We ran r2SCAN meta-GGA on orthorhombic CoDyGa (space group #62) and found that its formation energy per atom is -0.48 eV per atom.